When SiH2(NHtBu)2 adsorbed on Si(111), with one Cl on each top Si atom (intact molecule, surface coverage 0.65 nm^-2) is calculated with r2SCAN+rVV10, the d_min(H_ads···Cl_surf), nonbonded is 2.84 Å.